First-principles data

compound & space group & method & Fermi-level DOS projected onto Sr 4d orbitals (per eV per Sr atom) & Fermi-level DOS projected onto Ir 5d orbitals (per eV per Ir atom) & Fermi-level DOS projected onto In 5s orbitals (per eV per In atom) & Fermi-level DOS projected onto In 5p orbitals (per eV per In atom) \\
\hline
tetragonal Sr$_{2}$IrIn$_{8}$ & P4/mmm & r²SCAN & 0.45 & 0.37 & 0.073 & 0.30 \\